Calculations on Al₂CaKF₉ (space group No. 20) with DFT (r2SCAN) yield a mean K Bader volume of 19.0 Å³, a mean Ca Bader volume of 11.9 Å³, a mean Al Bader volume of 3.0 Å³ and a mean F Bader volume of 14.2 Å³.